We ran DFT-PBEsol on a (010)-oriented ordered Sn$_{0.5}$Si$_{0.5}$O$_2$ surface in Cmmm, #65 (film thickness 9.7 Å) and found that its average nearest-neighbour interatomic distance is 1.846 Å, its z$_{max}$ − z$_{min}$ of the slab's atomic positions is 8.758 Å and its closest atom–atom distance is 1.721 Å. We ran DFT-r2SCAN on a neutral Ir monovacancy in A15 Ti$_3$Ir (supercell of 32 atoms) and found that its density of electronic states g(E) within roughly 0.4 eV on either side of the Fermi level is 1.236 states/eV per atom. When WMoSe3Te in P2/m is calculated with HSE06@PBE, the theoretical lowest direct band-gap energy E$_{dir}$ is 1.433 eV. When a (11$\bar{2}$0) slab of lanthanum yttrium oxide (LaYO$_3$) in P3m1, #156 (film thickness 5.7 Å) is calculated with DFT-PBE, the valence band maximum below the vacuum level is 3.83 eV. When the (001) surface of ramsdellite MnO2 in Pnma (6.9 Å film) is calculated with DFT-PBE (remark: not the ground state), the magnetization M is 1.00 μB/atom. When Pb replacing Ga (next to 1 Ga and 3 Te) in InGa$_3$Te$_2$Se$_2$ in P3m1, #156 (site fraction 1/12) is calculated with PBE+D3(BJ), the substitutional energy is 1.36 eV. We ran DFT-HSE06 on N substituting for O (next to 2 Al and 2 In) in InAlO3 in R32 (1 in 24) and found that its theoretical electronic gap between occupied and empty levels is 2.360 eV, its net spin magnetic moment per cell is 1 μB and its largest on-site spin moment is 0.615 μB. We ran DFT-PBEsol on intermetallic Fe$_2$Co$_2$PtNi in Amm2, #38 and found that its a is 3.517 Å, its lattice parameter b is 3.646 Å, its cell parameter along the c axis is 10.84 Å, its mass density is 11.55 g cm⁻³, its average nearest-neighbour interatomic distance is 2.500 Å and its closest atom–atom distance is 2.480 Å.